Q: What does GGA-PBEsol give for cubic CoFeVTi (#216)?
A: The calculated band gap is 0.00 eV.

Experimentally, unstrained RhTi (phase not stated) has a band gap of 0 eV (a metal, no gap).
Q: What does HSE give for tetragonal RhTi (uniaxial strain ε = +1.5% along [001])?
A: The calculated band gap is 0.00 eV.